We ran transition-state theory with Eckart tunneling on ωB97M-V//ωB97X-D3(BJ) on vapor-phase NH3 addition to OsO4 producing OsO3(NH2)(OH) (remark: not checked against measurements; may be far slower at low pressure) and found that its log₁₀ reaction probability per collision (100 °C, high-pressure limit) is -21.6, its log₁₀ reaction probability per collision (200 °C, high-pressure limit) is -17.9, its log₁₀ reaction probability per collision (300 °C, high-pressure limit) is -15.5 and its log₁₀ reaction probability per collision (400 °C, high-pressure limit) is -13.7. When the reaction O-H* + Hf(OtBu)4 → O-Hf(OtBu)3* + tBuOH (Hf(OtBu)4 = tetrakis(tert-butoxo)hafnium) on amorphous WO3 with 4.1 OH per nm² (a model of tungsten's native oxide) (1.46 nm² cell, gas at 10 Pa) is calculated with transition-state theory on rev-vdW-DF2//r2SCAN+rVV10 (remark: this method missed its lab check on sticking probabilities; an upper limit; no saddle was found; one patch of a glass that a learned potential made), the lg of the reactive collision probability at the surface at 250 °C is 0.0. When the reaction Hf(NMe2)4 → C8H23HfN4* + H* (by C-H scission; Hf(NMe2)4 = tetrakis(dimethylamido)hafnium) at a full inhibitor layer of aniline (bound by aniline → C6H6N* + ½ H2; 4.3 per nm²), less one molecule per cell, on bare NiAl(110) (0.92 nm² cell, gas at 10 Pa) is calculated with transition-state theory on optB88-vdW//r2SCAN+rVV10 (remark: not checked against measurements; with estimated vibrations), the lg of the reactive collision probability at the surface at 250 °C is -14.5. We ran transition-state theory on HSE06-D3(BJ)//r2SCAN+rVV10 on the reaction O-H* + Ru(EtCp)2 → O-Ru(EtCp)* + EtCpH (Ru(EtCp)2 = bis(ethylcyclopentadienyl)ruthenium) at a full inhibitor layer of acetylacetone (enol) (bound by Hacac + OH* → C5H7O2* + H2O; 3.0 per nm²), less one molecule per cell, on monoclinic ZrO2(-111), hydroxylated (4.5 bridging OH per nm²) (10 Pa gas pressure, 1.33 nm² cell) (remark: not checked against measurements; no saddle was found; the products lie above the transition state; the reference layer relaxed to a lower form; with estimated vibrations) and found that its lg of the reactive collision probability at the surface at 250 °C is -18.3.